First-principles data

| formula | space group | theory | result |
|---|---|---|---|
| yttrium platinum phosphide (YPt8P2) | C2/m, monoclinic | r2SCAN meta-GGA | interband ε2 (0.5 eV) 77; interband ε2 (0.75 eV) 54; interband ε2 (1 eV) 39; interband ε2 (1.25 eV) 30; interband ε2 (1.5 eV) 28; interband ε2 (2 eV) 21 |
| Nb-Rh-Ga compound NbRh4Ga3 | Pmma, orthorhombic | r2SCAN meta-GGA | interband ε2 (3 eV) 19; interband ε2 (5 eV) 10 |
| CaPt4Ge12 | Im-3 | r2SCAN meta-GGA | interband ε2 (0.5 eV) 137; interband ε2 (0.75 eV) 72; interband ε2 (1 eV) 58; interband ε2 (1.25 eV) 31; interband ε2 (1.5 eV) 15; interband ε2 (2 eV) 12 |
| BiPd2O4 | P-1 | r2SCAN meta-GGA | interband ε2 (3 eV) 6.1; interband ε2 (5 eV) 9.0 |
| zirconium vanadium nickel phosphide (Zr4VNi4P4) | I4/m, tetragonal | r2SCAN meta-GGA | interband ε2 (3 eV) 16; interband ε2 (5 eV) 11 |
| calcium iridium palladium nitride (Ca2IrPdN) | P4/mmm, tetragonal | r2SCAN meta-GGA | interband ε2 (3 eV) 5.3; interband ε2 (5 eV) 3.5 |
| Ca-Ag-Au-Zn compound CaAgAu2Zn4 | R-3m, rhombohedral | r2SCAN meta-GGA | interband ε2 (3 eV) 6.6; interband ε2 (5 eV) 5.0 |
| Ag-Ga-Sn compound Ag2Ga2Sn | P4/mbm, tetragonal | r2SCAN meta-GGA | interband ε2 (0.5 eV) 163; interband ε2 (0.75 eV) 131; interband ε2 (1 eV) 84; interband ε2 (1.25 eV) 55; interband ε2 (1.5 eV) 33; interband ε2 (2 eV) 15 |
| La-Mg-In compound La2MgIn3 | Fmmm, orthorhombic | r2SCAN meta-GGA | interband ε2 (3 eV) 12; interband ε2 (5 eV) 6.7 |
| V-Mo-Cr compound V4Mo2Cr3 | P-3m1, trigonal | r2SCAN meta-GGA | interband ε2 (0.5 eV) 82; interband ε2 (0.75 eV) 41; interband ε2 (1 eV) 43; interband ε2 (1.25 eV) 39; interband ε2 (1.5 eV) 37; interband ε2 (2 eV) 34 |
| Ru-Ir compound RuIr5 | Cmmm, orthorhombic | r2SCAN meta-GGA | interband ε2 (0.5 eV) 83; interband ε2 (0.75 eV) 58; interband ε2 (1 eV) 49; interband ε2 (1.25 eV) 41; interband ε2 (1.5 eV) 38; interband ε2 (2 eV) 37 |
| niobium oxide (Nb3O) | R-3c, rhombohedral | r2SCAN meta-GGA | interband ε2 (0.5 eV) 69; interband ε2 (0.75 eV) 54; interband ε2 (1 eV) 53; interband ε2 (1.25 eV) 34; interband ε2 (1.5 eV) 26; interband ε2 (2 eV) 28 |
| PSc8Se3Te3 | R-3m, rhombohedral | r2SCAN meta-GGA | interband ε2 (3 eV) 6.2; interband ε2 (5 eV) 6.9 |
| Zr-Pd-Zn compound ZrPd8Zn2 | C2/m, monoclinic | r2SCAN meta-GGA | interband ε2 (3 eV) 16; interband ε2 (5 eV) 6.3 |
| tantalum niobium selenide (TaNb3Se2) | C2/m, monoclinic | r2SCAN meta-GGA | interband ε2 (0.5 eV) 82; interband ε2 (0.75 eV) 51; interband ε2 (1 eV) 40; interband ε2 (1.25 eV) 31; interband ε2 (1.5 eV) 27; interband ε2 (2 eV) 21 |
| ZnIn2Bi | P4/mmm | r²SCAN+rVV10 | interband ε2 (3 eV) 7.0; interband ε2 (5 eV) 1.3 |
| lanthanum iridium gold antimonide (La2Ir4AuSb3) | P-4m2, tetragonal | r2SCAN meta-GGA | interband ε2 (0.5 eV) 31; interband ε2 (0.75 eV) 27; interband ε2 (1 eV) 33; interband ε2 (1.25 eV) 28; interband ε2 (1.5 eV) 22; interband ε2 (2 eV) 16 |
| V3AuC2 | P63/mmc | r2SCAN meta-GGA | interband ε2 (3 eV) 11; interband ε2 (5 eV) 12 |
| Cu4GaAl | C2/m | r2SCAN meta-GGA | interband ε2 (3 eV) 10; interband ε2 (5 eV) 7.2 |
| Pd-Ga-Sn compound Pd8GaSn2 | Immm, orthorhombic | r2SCAN meta-GGA | interband ε2 (0.5 eV) 73; interband ε2 (0.75 eV) 35; interband ε2 (1 eV) 24; interband ε2 (1.25 eV) 20; interband ε2 (1.5 eV) 18; interband ε2 (2 eV) 14 |
| Mn-Co-Al compound Mn2CoAl | P4mm, tetragonal | r2SCAN meta-GGA | interband ε2 (3 eV) 18; interband ε2 (5 eV) 8.6 |
| Y-Mg-Pt compound YMg4Pt15 | P4/mmm, tetragonal | r2SCAN meta-GGA | interband ε2 (3 eV) 14; interband ε2 (5 eV) 6.1 |
| MoPt3Si4 | Pnma | r2SCAN meta-GGA | interband ε2 (0.5 eV) 39; interband ε2 (0.75 eV) 26; interband ε2 (1 eV) 16; interband ε2 (1.25 eV) 10; interband ε2 (1.5 eV) 11; interband ε2 (2 eV) 15 |
| yttrium gold telluride (YAuTe2) | Amm2, orthorhombic | r²SCAN+rVV10 | interband ε2 (3 eV) 7.8; interband ε2 (5 eV) 9.1 |